First-principles data

Task: estimate the rev-vdW-DF2 result for cyclo[CH2CH2CH2CHCH]* on Si-terminated IrSi(011) (lattice axes b < a < c).
Answer: ΔE_ZPE upon adsorption 0.04 eV, net Bader charge of the adsorbate -1.14 e, work function shift on adsorption at 1 adsorbate per 1.57 nm² -0.24 eV and highest harmonic vibrational frequency of the adsorbate 2984 1/cm

Task: estimate the LAK on r²SCAN geometries result for an In atom (bonded to 5 O; 2.86 Å from the defect) at interstitial H (charge -1; as H on metal; nearest metals Zn at 1.6 Å, Zn at 1.7 Å, Ga at 2.7 Å, In at 2.9 Å and In at 3.3 Å) in amorphous InGaZnO4 cooled from the melt at 3 K/ps (remark: such values missed their lab check, which had only other elements; a learned potential made the glass; usually not the lowest form at this charge).
Answer: ¹¹⁵In C_Q 301 MHz

Q: What does rev-vdW-DF2 on r²SCAN+rVV10 geometries give for Ti adatom on suspended graphene with a 5-7 tilt grain boundary (misorientation angle 21.8°) (remark: the same calculation in r2SCAN+rVV10 missed its lab check)?
A: The Eb at the lowest-energy site, relative to the free atom (positive = bound) is 2.75 eV, the transition-state energy relative to the isolated atom, for passage through the sheet is 1.37 eV, the energy relative to an adatom on the pristine sheet at its deepest site is -0.99 eV and the transition-state energy for passing through the sheet, relative to an adatom on the pristine sheet is 3.14 eV.

Task: estimate the PBE0-D3(BJ)/SMD//B3LYP-D4 result for Ge–Ge scission by F⁻ in aqueous media (germanium modeled as the GeH2(OH)–GeH3 cluster) (plus 3 explicit H2O, etchant conc. 1 M, proceeding associatively) (remark: this method missed its lab check; no saddle was found, so a constrained structure stands in for it; in ωB97M-V/SMD it lies below a neighboring minimum, so is no barrier from that side).
Answer: Gibbs free energy of TS3 (Ge-O bond formation) relative to the separated reactants at 25 °C 113.8 kJ mol⁻¹

Q: What does transition-state theory on r²SCAN+rVV10 give for the reaction Si-Si + HF → Si-F + H-Si of one molecule with one Si-Si bond in a-SiOₓ (x = 1.5, Si44O66 model) (for a typical Si–Si bond of 2.33 Å, with 1 O and 3 Si neighbors on the attacked atom and 3 O and 1 Si on the leaving atom, whose other bonds make angles of 105°, 110° and 115° with this bond) (remark: not checked against measurements; the glass is a bond-switching model; other bonds change too; may be several orders of magnitude too high; no tunnelling or back reaction)?
A: The base-10 logarithm of the unimolecular rate constant in s⁻¹ for reaction of the pre-reactive complex at 25 °C is -4.6 and the log10 per-bond rate (s⁻¹, equilibrated with 1 bar of gas, 25 °C) is -12.5.

Q: What does RPBE give for an ordered alloy with Sc substituting for 1 of 4 Al atoms in AlN (#186) (wurtzite phase, neutral Al3ScN4 cell with P3m1 symmetry, Sc ordered in complete (0001) layers, under uniaxial tensile stress along [0001])?
A: The true tensile stress at 15% strain is 29.3 GPa and the true tensile stress at 17.5% strain is 28.6 GPa.

Task: estimate the r²SCAN+rVV10 result for the reaction AsH2C(CH3)3(g) → AsHC(CH3)3* + H* (dissociative adsorption) at neighbouring atoms of two dimers in one row (bare Si and bare Si) on clean (001) surface of silicon with 2×1 periodicity (surface cell area 2.36 nm²).
Answer: ZPE correction to the activation barrier, relative to the adsorbed state -0.10 eV, zero-point vibrational contribution to the energy of the activated complex, relative to the separated reactants -0.07 eV and zero-point vibrational energy (ZPVE) correction to the adsorption energy of the reactant before it reacts 0.03 eV

Task: estimate the optB88-vdW on rev-vdW-DF2 geometries result for an ordered monolayer of the phosphonic acid C8H19O3P (R-PO(OH)2 → RPO3H* + ½ H2, R = octyl) on bare Ta(110) (4.35 molecules per nm², 1 per cell) (remark: not checked against measurements).
Answer: ΔE_rxn per molecule (vs uncoated surface + gas, negative if favourable) -4.07 eV